Calculated properties

Ag3Sn5Bi2 in P-3m1 by r²SCAN+rVV10 -> theoretical VBM–CBM gap 0.00 eV
LiMoAsS in R3m, #160 by r²SCAN+rVV10 -> theoretical VBM–CBM gap 1.07 eV
Sr2NbMoO6 in P4/mcc, #124 by r²SCAN -> theoretical VBM–CBM gap 0.65 eV
AgHf2BO6 in P21/c, #14 by r²SCAN -> theoretical VBM–CBM gap 1.83 eV
Ga5RuO4 in P-1 by r²SCAN -> theoretical VBM–CBM gap 0.56 eV
TiGeF8 in R-3, #148 by HSE06 -> theoretical VBM–CBM gap 6.14 eV
SrAl2Si2O8 in P-4, #81 by HSE06 -> theoretical VBM–CBM gap 6.75 eV
PdGaF7 in P21/c, #14 by r²SCAN+rVV10 -> theoretical VBM–CBM gap 0.79 eV
FeGaAl in Cm, #8 by r²SCAN -> theoretical VBM–CBM gap 0.00 eV
GdRuO3 in Cmcm, #63 by r²SCAN -> theoretical VBM–CBM gap 0.51 eV
NaLiO2 in Cmme, #67 by r²SCAN -> theoretical VBM–CBM gap 3.33 eV
antifluorite Li2Se, start: r²SCAN by GW (G0W0 from r²SCAN) -> theoretical VBM–CBM gap 4.95 eV
CaC2As2 in Pmmm, #47 by r²SCAN -> theoretical VBM–CBM gap 0.00 eV
La2VTe4 in P21/c by r²SCAN+rVV10 -> theoretical VBM–CBM gap 0.92 eV
Cs2HgSnO4 in I-4 by GW (G0W0 from HSE06) -> theoretical VBM–CBM gap 3.44 eV
Cs7Sc4VS12 in P3m1, #156, start: r²SCAN by GW (G0W0 from r²SCAN) -> theoretical VBM–CBM gap 3.05 eV
As2Te3 in I213 by HSE06 -> theoretical VBM–CBM gap 1.92 eV; vs observed: As2Te3 (amorphous): optical gap 0.83 eV (298 K, Tauc gap)
Na2BaSiO4 in P21/m, #11 by HSE06 -> theoretical VBM–CBM gap 5.31 eV
ZnGeAsP in I212121, #24 by r²SCAN+rVV10 -> theoretical VBM–CBM gap 1.19 eV
cristobalite-type BPO4 in I-4 by r²SCAN0 -> theoretical VBM–CBM gap 10.82 eV
AsSe2 in P-1 by HSE06 -> theoretical VBM–CBM gap 1.64 eV
Ge3MoN4 in R-3m, #166 by r²SCAN -> theoretical VBM–CBM gap 0.00 eV
V2OI2 in I4/mmm by HSE06 -> theoretical VBM–CBM gap 2.24 eV
NaInSb in P-3m1, #164 by r²SCAN+rVV10 -> theoretical VBM–CBM gap 0.00 eV